First-principles data

ordered Sn0.5Ge0.5O2 in Pmn2_1, orthorhombic was studied in rigid-ion Morse (force field), where its volume equals 10.6 Å³ per atom.
Within BLYP, MoN(10-10) in P6_3/mmc, hexagonal (12.3 Å film) is found to have a work function of 4.27 eV. Measurements on MoN (phase not stated) find a work function of 5.33 eV (capacitor top electrode material).
Within PBE+D3, a neutral Mg vacancy (site 2 of 2) in Mg3Cd2Zn3Se8 in Cmm2 (32-atom cell) (remark: doubtful) is found to have a net spin moment of the cell of 0.111 μB and a largest spin moment on one atom of 0.016 μB.
AlNO4(001) in P2_1, monoclinic (7.9 Å film) was studied in r²SCAN, where its electron affinity equals 6.49 eV.